Computed values

Task: estimate the r2SCAN result for FeZn₄Se₅ in R3m.
Answer: electron density of states mass 12 m_e, effective density of conduction states at 300 K 1e+21 per cm³, distance to the next conduction band of its spin 0.00 eV, hole mass 5.4 m_e, hole density of states mass 3.9 m_e and effective density of valence states at 300 K 1.9e+20 per cm³

Q: What does r2SCAN give for B2 SrS?
A: The electron density of states mass is 0.84 m_e, the effective density of conduction states at 300 K is 1.9e+19 per cm³, the distance to the next conduction band is 0.00 eV, the hole mass is 0.49 m_e, the hole density of states mass is 1.4 m_e and the effective density of valence states at 300 K is 4e+19 per cm³.

Task: estimate the r2SCAN result for WSnCu₆Se₈ in F-43m.
Answer: electron density of states mass 0.12 m_e, effective density of conduction states at 300 K 1e+18 per cm³, distance to the next conduction band 0.87 eV, hole mass 0.95 m_e, hole density of states mass 2.6 m_e and effective density of valence states at 300 K 1.1e+20 per cm³

Task: estimate the r2SCAN result for YOF in Fddd.
Answer: electron density of states mass 0.57 m_e, effective density of conduction states at 300 K 1.1e+19 per cm³, distance to the next conduction band 0.75 eV, hole mass 2.2 m_e, hole density of states mass 4.5 m_e and effective density of valence states at 300 K 2.4e+20 per cm³